First-principles data

## KNa2P (Fm-3m)
G0W0 with the Wannier-Mott model (from r2SCAN) results
remark: with the Wannier-Mott model standing in for that equation
calculated optical gap E_opt from G_0W_0 plus the Bethe-Salpeter equation: 2.28 eV